DFT results

formula & case & method & remark & N$_s$↑ − N$_s$↓ in the atom's PAW sphere [electrons] & p-orbital spin population in the atom's PAW sphere [electrons] & d-projected spin population within the atomic PAW sphere [electrons] \\
\hline
amorphous In-Ga-Zn oxide (In:Ga:Zn = 1:1:2) & Ga atom (neighbours O at 1.79, 1.82 and 1.84 Å; nearest metal Ga at 2.90 Å; 2.04 Å from the defect) at an O vacancy (charge +1; the missing O was bonded to 2 Ga and 1 Zn; nearest metals Ga at 1.6 Å, Ga at 2.0 Å, Zn at 2.3 Å, Zn at 3.5 Å and Ga at 3.6 Å) & HSE06 on r²SCAN geometries & a learned potential made the glass; this form is never the stable one in HSE06 & 0.011 & 0.034 & 0.013 \\
amorphous InGaZnO4 & In atom (neighbours O at 2.12, 2.13, 2.18 and 2.24 Å; nearest metal Ga at 2.79 Å; 1.79 Å from the defect) with the most spin in its sphere at an O vacancy holding one H (charge 0; as H on metal; the missing O was bonded to 1 In, 1 Ga and 1 Zn; nearest metals Ga at 1.6 Å, In at 1.8 Å, Ga at 2.6 Å, Ga at 3.5 Å and Ga at 3.6 Å) & HSE06 on r²SCAN geometries & a learned potential made the glass; the structure isn't a minimum in HSE06; this form is never the stable one in HSE06 & 0.083 & 0.077 & 0.013 \\
amorphous phase of In-Ga-Zn-O with 3:2:1 cation stoichiometry & In atom (neighbours O at 2.08, 2.14, 2.16, 2.16 and 2.25 Å; nearest metal Zn at 3.07 Å; 4.17 Å from the defect) at an O vacancy holding one H (charge 0; as H on metal; the missing O was bonded to 1 In, 1 Ga and 1 Zn; nearest metals Zn at 1.9 Å, Ga at 1.9 Å, In at 2.2 Å, Ga at 3.3 Å and Ga at 3.8 Å) & HSE06 on r²SCAN geometries & a learned potential made the glass; this form is never the stable one in HSE06 & 0.004 & 0.002 & 0.001 \\